Computed values

Q: What does HSE06 on r²SCAN geometries give for an O atom (bonded to 3 Ga at 1.82 to 1.90 Å) (the higher in coupling of 2 such) in amorphous oxide of In and Ga in the atomic ratio 1:5 (melt-quench model no. 4, without defects) (remark: such values missed their lab check; a learned potential made the glass)?
A: The ¹⁷O QCC (C_Q) is 5.25 MHz.

Task: estimate the DFT (r2SCAN) result for an O atom (bonded to 3 In; to 3 In and 1 Zn without the defect; 2.70 Å from the defect) at an O vacancy holding two H (charge +2; as one H on metal and a hydroxyl; the missing O was bonded to 4 In; nearest metals In at 2.1 Å, In at 2.3 Å, In at 2.3 Å, In at 2.6 Å and Ga at 3.5 Å) in In-Ga-Zn oxide (amorphous, 3:1:2 metal atomic ratio) (remark: such values missed their lab check; a learned potential made the glass).
Answer: ¹⁷O QCC (C_Q) 3.88 MHz and ηQ 0.80

Task: estimate the DFT (r2SCAN) result for an O atom (bonded to 1 Ga and 2 Zn; 2.74 Å from the defect) at an O vacancy with one H 4.4 Å away (charge +1; as H on metal; the missing O was bonded to 2 Ga and 1 Zn; the metals nearest to the vacant site are Ga at 1.8 Å, Ga at 2.0 Å, Zn at 2.7 Å, Zn at 2.9 Å and Zn at 3.2 Å) in a-InGaZnO4 model prepared by cooling at 3 K/ps (remark: such values missed their lab check; a learned potential made the glass).
Answer: ¹⁷O QCC (C_Q) 5.38 MHz and ηQ 0.51

Task: estimate the HSE06 on r²SCAN geometries result for an O atom (bonded to 1 In, 1 Ga and 1 Zn; 3.30 Å from the defect) at interstitial H (charge -1; as H on metal; nearest metals Ga at 1.6 Å, Zn at 2.1 Å, In at 2.8 Å, Zn at 3.0 Å and Zn at 3.2 Å) in amorphous In-Ga-Zn oxide (In:Ga:Zn = 1:2:1) (remark: such values missed their lab check; a learned potential made the glass; usually not the lowest form at this charge).
Answer: ¹⁷O QCC (C_Q) 4.42 MHz

Task: estimate the LAK on r²SCAN geometries result for an O atom (bonded to 3 Ga; 3.65 Å from the defect) at an O vacancy holding two H (charge +2; as one H on metal and a hydroxyl; the missing O was bonded to 3 Ga; nearest metals Ga at 1.6 Å, Ga at 2.6 Å, Ga at 3.0 Å, Ga at 3.3 Å and Ga at 3.3 Å) in amorphous oxide of Ga and Zn in the atomic ratio 5:1 (remark: such values missed their lab check; a learned potential made the glass).
Answer: ¹⁷O QCC (C_Q) 4.81 MHz

Q: What does HSE06 on r²SCAN geometries give for an O atom (bonded to 1 In and 2 Ga; 3.83 Å from the defect) at interstitial H (charge -1; as a hydroxyl; nearest metals In at 2.5 Å, In at 2.6 Å, In at 2.8 Å, In at 3.0 Å and In at 3.3 Å) in amorphous oxide of In and Ga in the atomic ratio 3:1 (remark: such values missed their lab check; a learned potential made the glass; it may ionize in a larger cell; metals trap two of the electrons, and in HSE06 such forms are almost never as stable as charge +1)?
A: The ¹⁷O QCC (C_Q) is 5.35 MHz.

Q: What does DFT (r2SCAN) give for an O atom (bonded to 1 In and 2 Ga; 3.89 Å from the defect) at interstitial H (charge -1; as H on metal; nearest metals In at 1.7 Å, Ga at 2.7 Å, In at 2.8 Å, Ga at 2.8 Å and Ga at 3.4 Å) in amorphous oxide of In and Ga in the atomic ratio 1:1 (remark: such values missed their lab check; a learned potential made the glass; usually not the lowest form at this charge)?
A: The ¹⁷O QCC (C_Q) is 3.96 MHz and the ηQ is 0.53.

Task: estimate the LAK on r²SCAN geometries result for an O atom (bonded to 2 Ga and 1 Zn; 3.01 Å from the defect) at an O vacancy holding one H (charge +1; as H on metal; the missing O was bonded to 1 In and 2 Zn; nearest metals Zn at 1.9 Å, Zn at 1.9 Å, In at 2.8 Å, Ga at 3.2 Å and Ga at 3.4 Å) in In-Ga-Zn oxide (amorphous, 1:1:2 metal atomic ratio) (remark: such values missed their lab check; a learned potential made the glass).
Answer: ¹⁷O QCC (C_Q) 5.06 MHz

Q: What does LAK on r²SCAN geometries give for an O atom (bonded to 1 In and 2 Ga; 3.99 Å from the defect) at an O vacancy holding one H (charge +1; as H on metal; the missing O was bonded to 2 In and 2 Ga; nearest metals Ga at 1.9 Å, In at 2.1 Å, In at 2.3 Å, Ga at 2.5 Å and Ga at 3.7 Å) in amorphous In-Ga oxide (In:Ga = 1:2) (remark: such values missed their lab check; a learned potential made the glass; the structure isn't a minimum in HSE06)?
A: The ¹⁷O QCC (C_Q) is 5.78 MHz.

Q: What does LAK on r²SCAN geometries give for an O atom (bonded to 2 In and 1 Ga; 2.98 Å from the defect) at interstitial H (charge -1; as H on metal; nearest metals In at 1.8 Å, Ga at 2.4 Å, Ga at 2.9 Å, In at 2.9 Å and Zn at 3.0 Å) in In-Ga-Zn oxide (amorphous, 3:2:1 metal atomic ratio) (remark: such values missed their lab check; a learned potential made the glass; usually not the lowest form at this charge)?
A: The ¹⁷O QCC (C_Q) is 5.07 MHz.

Task: estimate the DFT (r2SCAN) result for an O atom (bonded to 3 In and 1 Ga at 1.94 to 2.27 Å) in amorphous oxide of In and Ga in the atomic ratio 2:1 (melt-quench model no. 3, without defects) (remark: such values missed their lab check; a learned potential made the glass; the sign means little, as η is near 1).
Answer: ¹⁷O QCC (C_Q) 2.01 MHz and ηQ 0.94

Task: estimate the LAK on r²SCAN geometries result for an O atom (bonded to 3 In and 1 Zn; 3.62 Å from the defect) at an O vacancy (charge +2; the missing O was bonded to 2 In and 2 Zn; nearest metals Zn at 1.9 Å, In at 1.9 Å, Zn at 2.0 Å, In at 2.5 Å and Zn at 3.0 Å) in amorphous oxide of In and Zn in the atomic ratio 1:2 (remark: such values missed their lab check; a learned potential made the glass).
Answer: ¹⁷O QCC (C_Q) 2.55 MHz